DFT results

Within r2SCAN, the Y-Mg-Ru compound Y<sub>3</sub>Mg<sub>2</sub>Ru [Cmmm] is found to have an imaginary part of the interband dielectric function at 0.5 eV of 83, an imaginary part of the interband dielectric function at 0.75 eV of 41, an imaginary part of the interband dielectric function at 1 eV of 21, an imaginary part of the interband dielectric function at 1.25 eV of 18, an imaginary part of the interband dielectric function at 1.5 eV of 20 and an imaginary part of the interband dielectric function at 2 eV of 20.

LaO(OH) [P2<sub>1</sub>/m] was studied in HSE06, where its theoretical minimum direct band gap equals 5.62 eV and its theoretical band-gap energy (incl. SOC) equals 5.43 eV.

AgBr<sub>2</sub> (silver bromide) [C2/m] was studied in r2SCAN+rVV10, where its nearest-neighbour Ag–Br distance equals 2.60 Å.

the Mn-Co-Ga compound MnCo<sub>3</sub>Ga<sub>2</sub> [P-3m1] was studied in r2SCAN, where its theoretical VBM–CBM gap equals 0.00 eV.